Simulation summary

## AlP/Al0.3125Ga0.6875As0.625P0.25Sb0.125 heterojunction, pseudomorphic on GaAs(001)
HSE06+SOC results
ΔE_v (first layer relative to the second layer): -0.857 eV
computed energy gap of the first layer: 1.89 eV
computed energy gap of the second layer: 1.71 eV

## InxGa1−xAs (x = 0.25)/MgS heterojunction, pseudomorphic on GaAs(110)
HSE06+SOC results
remark: this method failed a lab check: barrier for electrons
ΔE_c (second layer relative to the first layer): 0.759 eV

## Fm-3m MgO(100)/I-42d AgGaS2(101) interface
r²SCAN+rVV10 with HSE06 band edges results
ΔE_v (film relative to the substrate): -2.02 eV
ΔE_c (film relative to the substrate): 2.40 eV

## O6PbSr2Ti (P21/c)
DFT (r2SCAN) results
shear modulus G: 77 GPa
elastic modulus: 198 GPa

## Mn5FeCo2Ni4 (P4/mmm)
DFT (r2SCAN) results
lattice mismatch strain with MgAl2O4(001) for the best simple match that retains symmetry: 1.4 %

## GeS in bilayer form
r²SCAN+rVV10 results
remark: this method failed a lab check: normal stiffness
interlayer normal stiffness: 81.6 GPa/nm

## Cmcm YGe(001)/Fm-3m K2Te(110)
r²SCAN+rVV10 results
shortest interatomic distance across the interface: 3.06 angstrom
dipole potential step across the interface: 0.784 eV

## a-Si0.7Sr0.3O1.7 on top of GaN
dielectric-dependent PBE0 results
remark: a learned potential made the glass
computed insulator band gap: 7.92 eV

## P42/mnm TiO2(100)/Fm-3m NaH(100) interface
r²SCAN+rVV10 with HSE06 band edges results
ΔE_v (film relative to the substrate): -2.55 eV
ΔE_c (film relative to the substrate): -4.07 eV

## InxGa1−xAs (x = 0.875)/AlAs1−xSbx (x = 0.375) heterojunction, pseudomorphic on In0.375Al0.625As(001)
HSE06+SOC results
ΔE_c (second layer relative to the first layer): 0.974 eV
ΔE_v (first layer relative to the second layer): 0.205 eV
computed energy gap of the first layer: 0.376 eV
computed energy gap of the second layer: 1.55 eV

## Pm-3m HoRh(110)/Fm-3m Rb2O(110), coincidence cell 2
r²SCAN+rVV10 results
shortest interatomic distance across the interface: 2.11 angstrom
dipole potential step across the interface: 3.22 eV

## P41212 SiO2(001)/P4/nmm Ba2OTe(001)
r²SCAN+rVV10 results
W_sep: 1.73 J/m2
shortest interatomic distance across the interface: 2.51 angstrom
dipole potential step across the interface: 2.79 eV

## P3121 GaAsO4(0001)/P3121 GaPO4(0001) interface, coincidence cell 2
r²SCAN+rVV10 with HSE06 band edges results
ΔE_v (film relative to the substrate): -0.271 eV
ΔE_c (film relative to the substrate): -1.67 eV

## P-31c Ti6O(0001) on top of I-42d SiO2(101)
r²SCAN+rVV10 with HSE06 band edges results
remark: this method failed a lab check: a barrier's change between two metals on one substrate
barrier height Φ_Bn: 2.49 eV
barrier height Φ_Bp: 5.34 eV

## Fm-3m RbCl(100)/I4/mmm Na4OI2(001) interface
r²SCAN+rVV10 with HSE06 band edges results
ΔE_v (film relative to the substrate): -2.42 eV
ΔE_c (film relative to the substrate): 0.144 eV

## Ru(0001) in contact with rutile-type GeO2(110)
r²SCAN+rVV10 with HSE06 band edges results
barrier height Φ_Bn: 1.17 eV